Within DFT (r2SCAN), a thin film exposing the (001) face of HfVO4 (about 10 Å thick ({110} on the underlying tetragonal axes), with S for the outermost O) is found to have a density of states within about 0.2 eV of the Fermi level of 0.178 states/eV per atom, a spin polarisation near the Fermi level of 75.00 % and a largest spin moment on one atom of 1.704 μB.